Computed values

interstitial H at the metastable form of the coincidence interface of Al-terminated θ-CuAl2(001) with Ta-terminated WC-type TaN(0001), 1 solute per 1.08 nm², 3:15 surface unit cell match, twist angle 15°, TaN strain 0.1% and -3.7%
functional: r²SCAN
remark: not checked against measurements; an idealized interface, with no sites tried inside the TaN; the clean interface may be only metastable; the fracture surfaces are metastable; the host has moments that may be an artifact; the conductor would break within itself first
free surface segregation energy, bulk CuAl2 interstitial site → TaN fracture surface (negative when surface-bound): -1.81 eV